Calculated properties

Calculations on the nearest metal to an H on metal at an O vacancy holding two H (charge +2) in amorphous oxide of In and Zn in the atomic ratio 1:3 with r2SCAN ΔSCF (remark: not checked against measurements; a learned potential made the glass) yield a 1σ spread of the Zn 2p core-level binding-energy shift over 5 sites where that atom is Zn of 0.27 eV.

With LAK ΔSCF on r2SCAN geometries, we obtain for a metal with a share of the trapped electrons at an O vacancy holding one H (charge -1; with two electrons trapped on metals) in amorphous In-Zn oxide (In:Zn = 1:1) (remark: not checked against measurements; a learned potential made the glass; most sites may ionize in a larger cell; most sites are probably less stable than at charge +1) a 1σ spread of the Zn 2p core-level binding-energy shift over 7 sites where that atom is Zn of 0.34 eV.